## hexagonal yttrium heptatantalate (YTa₇O₁₉) [P6̄c2], +1.5% (0001) biaxial strain
CAM-B3LYP results
calculated band gap: 7.9 eV

## VSnS3Se [Pm]
PBEsol+DMFT results
calculated band gap: 0.0 eV

## monoclinic germanium tetrahydride (GeH₄) [C2/c]
r²SCANh results
calculated band gap: 2.0 eV

## monoclinic ordered PdSe₀.₅S₁.₅ [P2₁]
rVV10 results
calculated band gap: 0.0 eV

## HgCl2 [Cmc21]
HSE06@PBE results
calculated band gap: 4.0 eV
experiment: HgCl2 (Pnma): band gap = 4.4 eV

## monoclinic Sr₄AsBr₅ [C2/m]
AM05 results
calculated band gap: 1.9 eV

## tetragonal Ni₁₂CoFe₃ [P4/mmm]
optB88-vdW results
calculated band gap: 0.0 eV

## hexagonal silver hydrogen fluoride (AgHF₂) [P6₃/mmc], +0.8% (0001) biaxial strain
HISS results
calculated band gap: 4.7 eV

## monoclinic ordered MnVSe₁.₅S₁.₅ [Pm]
HSE06 results
calculated band gap: 0.0 eV

## rhombohedral BaB₂GeO₆ [R3̄]
HSE06 results
calculated band gap: 6.2 eV

## hexagonal ordered Na₀.₇₅Li₀.₂₅AlC [P6̄m2]
HSE03 results
calculated band gap: 0.2 eV

## tetragonal InNi₁₂Si₃ [P4/mmm]
HSE06 results
calculated band gap: 0.0 eV

## trigonal NiRh₂Ru₇ [P3m1], -4.5% (0001) biaxial strain
HISS results
calculated band gap: 0.0 eV

## tetragonal HfCs₂Br₅I [I4mm], -2% (110) biaxial strain
HSE06 results
calculated band gap: 3.8 eV

## Pb4SSe2Te [R3m]
PBE0 results
calculated band gap: 1.4 eV

## PtNi3S6 [R3]
HSE03 results
calculated band gap: 0.0 eV

## orthorhombic PdTa₃ [Cmmm], pressurized to 12 GPa
SCAN results
calculated band gap: 0.0 eV

## MgCdHg2S4 [P3m1], on the lattice of MgCdHg2Se4
r2SCAN results
calculated band gap: 0.3 eV

## trigonal ordered Cd₀.₇₅Zn₀.₂₅Se₀.₂₅Te₀.₇₅ [P3m1]
HSE06 results
calculated band gap: 1.3 eV

## orthorhombic Al₄AuCo₂ [Imm2]
HSE03 results
calculated band gap: 0.0 eV

## SnSeTe [P1]
B1WC results
calculated band gap: 0.7 eV

## tetragonal Ga₅PtRu₄ [P4/mmm]
HISS results
calculated band gap: 0.0 eV

## InAlPSb [P21/m]
HSE06 results
calculated band gap: 0.0 eV

## monoclinic ordered Y₃Sc₀.₅In₀.₅N₄ [P2/m], +1.6% strain applied along the [100] axis
HSE06 results
calculated band gap: 1.5 eV